## an adlayer of CHC on Al/Rh-terminated RhAl(110), 1.01 nm² cell
rev-vdW-DF2 results
remark: not checked against measurements; the surface itself rearranges; at best metastable in rev-vdW-DF2
integral formation energy per adsorbate at 10.9 nm⁻², CH₄(g)/H₂(g) references: 4.24 eV

## hexagonal HfB₂ (space group No. 191)
DFT-r2SCAN results
average Bader charge of Hf: 1.70 e
average Bader charge of B: -0.85 e